First-principles data

| formula | space group | case | functional | theoretical smallest valence-to-conduction band gap at the same k-point [eV] |
|---|---|---|---|---|
| Ti3Pt3Ge2Si | Imm2, #44 | (001)-plane biaxial strain: -1.6% | SCAN | 1.248 |
| C3H5N3O8 | Cmc21 | - | TASK | 4.467 |